Simulation summary

the reactant complex of the gas-phase ligand exchange TaH3Br2 + BH3 → TaH4Br + BH2Br, singlet by ωB97X-D3(BJ) => entropy at 298 K and 1 bar relative to the separated reactants -164.4 J/(mol K), Ta-B distance (additional bond between the two reactants) 2.20 Å, Ta-B Mayer bond order (additional bond between the two reactants) 0.66, Ta-H distance (additional bond between the two reactants) 2.00 Å, Ta-H Mayer bond order (additional bond between the two reactants) 0.32, H-B distance (additional bond between the two reactants) 1.27 Å
pre-reaction complex of the gas-phase protolysis TaF₄I + HI → TaF₃I₂ + HF, singlet state by ωB97X-D3(BJ) => entropy at 298 K and 1 bar relative to the separated reactants -130.9 J/(mol K), total Hirshfeld charge on the first reactant's atoms -0.26 e
reactant-side complex (gas-phase ligand exchange, Sn(CH₃)Cl₃ + Al(CH₃)₃ → Sn(CH₃)₂Cl₂ + Al(CH₃)₂Cl), singlet state by ωB97X-D3(BJ) => entropy at 298 K and 1 bar relative to the separated reactants -165.8 J/(mol K), total Hirshfeld charge on the first reactant's atoms 0.21 e